gamma-GeSe, mobile electrons by r2SCAN+SOC (remark: The undoped crystal's own electrons and holes change the coefficient by 10 μV/K or more up to 10¹⁹ per cm³ at 300 K, up to 10²⁰ at 600 K and up to 10²⁰ at 900 K, and the second set's often at heavier doping and lower temperature too. Those values hang on the gap, and on giving electrons and holes the same relaxation time. r2SCAN usually makes a gap too narrow. HSE06 gives these bands a gap of 0.21 eV) => (S²σ/τ)_max at T = 300 K 17 ×10¹⁰ W/(m K² s), (S²σ/τ)_max at T = 600 K 52 ×10¹⁰ W/(m K² s), (S²σ/τ)_max at T = 900 K 91 ×10¹⁰ W/(m K² s)
Y2SeS2 (Immm), mobile electrons by r2SCAN+SOC => (S²σ/τ)_max at T = 300 K 6.4 ×10¹⁰ W/(m K² s), (S²σ/τ)_max at T = 600 K 23 ×10¹⁰ W/(m K² s), (S²σ/τ)_max at T = 900 K 44 ×10¹⁰ W/(m K² s)
TiZrBa2N4 (P4mm), positive charge carriers (holes) by HSE06+SOC => highest power factor normalised by the relaxation time at 300 K with a Seebeck coefficient of magnitude no less than 100 microvolts per K 25 ×10¹⁰ W/(m K² s)
brookite TiO2, mobile electrons by HSE06+SOC => (S²σ/τ)_max at T = 300 K 7.4 ×10¹⁰ W/(m K² s), (S²σ/τ)_max at T = 600 K 17 ×10¹⁰ W/(m K² s), (S²σ/τ)_max at T = 900 K 25 ×10¹⁰ W/(m K² s)